DFT results

* IrGe4 in P3121, Pt substituting for Ir, 1 in 6: DFT-PBEsol substitutional energy 0.0 eV